Computed values

| compound | symmetry | method | result |
|---|---|---|---|
| BaNaOI | P4/nmm | r2SCAN+rVV10 | lowest optical phonon frequency 27 cm-1; highest optical phonon frequency for q → 0 including the nonanalytic term 356 cm-1; vibrational frequency of sodium moving in phase with its own copies 172 cm-1 |
| platinum titanium nitride PtTi3N2 | P63/mmc | anisotropic Eliashberg theory in PBEsol | superconducting transition temperature from anisotropic Eliashberg theory 0.9 K |
| indium aluminum telluride InAlTe3 | Cc | HSE06 | calculated smallest direct band-gap energy Eg,dir 1.81 eV; bandgap calculated with spin–orbit coupling (SOC) 1.43 eV |
| NaNbSi2O7·3H2O | P1 | HSE06 | calculated band-gap energy 5.4 eV |